DFT results

Compound & Space group & Case & Functional & Result & experiment \\
\hline
In2AlGaAs4 & Pm & +1% uniaxial strain along [100] & SevenNet-l3i5 (machine-learned potential) & strain energy E$_{s}$ 0.564 meV atom⁻¹; uniaxial normal stress (compression negative) 0.688 GPa & - \\
Au2Bi & P63/mmc & at 1.5 GPa & DFT (PBEsol) & D(E) averaged from about 0.2 eV below to about 0.2 eV above E$_{F}$ 0.357 states/eV per atom & - \\
monoclinic ordered In$_{0.5}$Ga$_{0.5}$Se$_{0.5}$Te$_{0.5}$ & #8 & -1.5% (100) biaxial strain & MACE-MPA-0 (machine-learned potential) & strain energy E$_{s}$ 3.574 meV atom⁻¹; mean biaxial stress (tension positive) -1.507 GPa & - \\
hexagonal titanium(IV) oxide & #180 & - & AM05 & m$_{e}$* 1.14 mₑ & TiO2 (anatase, I41/amd): electron mass = 1 m_e (approximate) \\